Calculations on the Yb-Ni-Sn compound YbNiSn (space group Pnma, #62) with r2SCAN yield a mean Bader basin volume V_Bader of Yb of 16.5 Å^3, a mean Bader basin volume V_Bader of Ni of 18.4 Å^3 and a mean Bader basin volume V_Bader of Sn of 25.2 Å^3.
With r2SCAN, we obtain for the rubidium lanthanum oxide RbLaO2 (space group R-3m, #166) a mean Bader basin volume V_Bader of Rb of 25.4 Å^3, a mean Bader basin volume V_Bader of La of 19.5 Å^3 and a mean Bader basin volume V_Bader of O of 17.1 Å^3.
Calculations on RbKSnSeS2 (space group P-1) with r2SCAN+rVV10 yield a mean Bader basin volume V_Bader of Rb of 29.4 Å^3, a mean Bader basin volume V_Bader of K of 22.3 Å^3, a mean Bader basin volume V_Bader of Sn of 19.6 Å^3, a mean Bader basin volume V_Bader of Se of 44.3 Å^3 and a mean Bader basin volume V_Bader of S of 37.7 Å^3.
With r2SCAN+rVV10, we obtain for K2AgGeBr5 (space group Cmc21) a mean Bader basin volume V_Bader of K of 21.5 Å^3, a mean Bader basin volume V_Bader of Ag of 23.6 Å^3, a mean Bader basin volume V_Bader of Ge of 18.4 Å^3 and a mean Bader basin volume V_Bader of Br of 36.9 Å^3.
With r2SCAN+rVV10, we obtain for C14H13BrN2PdS (space group P-1) a mean Bader basin volume V_Bader of N of 11.8 Å^3, a mean Bader basin volume V_Bader of H of 6.8 Å^3, a mean Bader basin volume V_Bader of Pd of 21.2 Å^3, a mean Bader basin volume V_Bader of C of 10.2 Å^3, a mean Bader basin volume V_Bader of S of 20.5 Å^3 and a mean Bader basin volume V_Bader of Br of 38.5 Å^3.
Calculations on the Y-Ir-Cu compound Y2IrCu (space group P21/m, #11) with r2SCAN yield a mean Bader basin volume V_Bader of Y of 16.2 Å^3, a mean Bader basin volume V_Bader of Ir of 31.4 Å^3 and a mean Bader basin volume V_Bader of Cu of 22.0 Å^3.
Calculations on the magnesium mercury bromide Mg5HgBr12 (space group C2/m, #12) with r2SCAN+rVV10 yield a mean Bader basin volume V_Bader of Mg of 5.9 Å^3, a mean Bader basin volume V_Bader of Hg of 20.5 Å^3 and a mean Bader basin volume V_Bader of Br of 36.3 Å^3.
Calculations on Ag3OsCl2F6 (space group C2/m) with r2SCAN yield a mean Bader basin volume V_Bader of Ag of 21.4 Å^3, a mean Bader basin volume V_Bader of Os of 10.6 Å^3, a mean Bader basin volume V_Bader of Cl of 27.6 Å^3 and a mean Bader basin volume V_Bader of F of 13.9 Å^3.